Q: What does HSE06 + one-dimensional multiphonon theory give for C on Si's site next to interstitial H in zinc-blende SiGe in F-43m (an ordered alloy, net spin 1 μB at charge 0 and 0 μB at charge -1, in a metastable form at charge -1) (remark: the same atoms are lower as another defect; from an extrapolated curve; other routes probably dominate; such values missed their lab check badly, and real capture can be far faster)?
A: The direct multiphonon capture cross-section at 300 K (hole capture at charge -1) is 1.7e-20 cm², the direct multiphonon capture cross-section at 150 K (hole capture at charge -1) is 7.7e-24 cm², the direct multiphonon capture cross-section at 450 K (hole capture at charge -1) is 7.7e-19 cm², the direct multiphonon capture coefficient at 300 K (hole capture at charge -1) is 3e-13 cm³/s and the activation energy of the capture cross-section near 300 K (hole capture at charge -1) is 0.27 eV.

Task: estimate the r2SCAN + one-dimensional multiphonon theory with HSE06 coupling result for Sb on Si's site next to interstitial Si in diamond cubic Si in Fd-3m (net spin 0 μB at charge +3 and 1 μB at charge +2, in a metastable form at charge +2) (remark: the pair isn't bound at some charges; the carrier changes its orbital on the way; such values missed their lab check badly, and real capture can be far faster).
Answer: direct multiphonon capture cross-section at 300 K (hole capture at charge +2) 1.8e-19 cm²